Computed values

Within GGA-PBE, N substituting for O (site 4 of 4) in PbGe₂SiO₈ (space group C2) (12.5% N) is found to have a cell spin magnetic moment of 1 μ_B and a maximum site-projected spin moment of 0.676 μ_B.
Within GGA-PBE, N substituting for O (site 2 of 3) in ordered Ge₀.₂₅Si₀.₇₅O₂ (space group C2/m) (4.17% N) is found to have a cell spin magnetic moment of 1 μ_B and a maximum site-projected spin moment of 0.571 μ_B.
A neutral Si vacancy in GeSiO4 (space group P-421m) (24-atom cell) was studied in GGA-PBEsol (remark: doubtful: the moment doesn't fit the electron count, so bands are partly filled on this k-mesh), where its cell spin magnetic moment equals 3.655 μ_B and its maximum site-projected spin moment equals 0.361 μ_B.
Within GGA-PBEsol, a neutral Ga-on-P antisite (site 3 of 4) in Ga2Al3P4As (space group Cm) (30-atom cell) (remark: doubtful: the moment doesn't fit the electron count, so bands are partly filled on this k-mesh) is found to have a cell spin magnetic moment of 0.976 μ_B and a maximum site-projected spin moment of 0.173 μ_B.
Within LDA, As substituting for Se in Janus SnSSe (space group P3m1) (16.7% As) (remark: doubtful) is found to have a cell spin magnetic moment of 0.010 μ_B and a maximum site-projected spin moment of 0.003 μ_B.
A neutral vacancy on the Mg sublattice in ordered Mg₀.₅Zn₀.₅O (space group R-3m) (28-atom cell) was studied in GGA-PBEsol (remark: doubtful: the moment doesn't fit the electron count, so bands are partly filled on this k-mesh), where its cell spin magnetic moment equals 1.693 μ_B and its maximum site-projected spin moment equals 0.135 μ_B.
Within PW91, Ta substituting for W in a sheet of Cu₂WP₂Cl₂ (1 in 4) is found to have a cell spin magnetic moment of 0.997 μ_B and a maximum site-projected spin moment of 0.142 μ_B.
Cd substituting for In (site 2 of 4) in ordered InSe₀.₇₅S₀.₂₅ (space group P3m1) (1 in 16) was studied in PBE+D3(BJ) (remark: doubtful), where its cell spin magnetic moment equals 0.203 μ_B and its maximum site-projected spin moment equals 0.016 μ_B.